DFT results

We ran RPBE on rescaled r2SCAN geometries on the substitutional Al-F pair (both on Cu sites) in Cu in Fm-3m, #225 (108-site supercell, 1.80 Å apart, on lattice sites 2.53 Å apart, sharing 4 host neighbours) (remark: the same calculation in r2SCAN missed its lab check on indium's pairs in Cu and Ag) and found that its binding energy E_b (positive values indicate an attractive interaction) is 0.490 eV.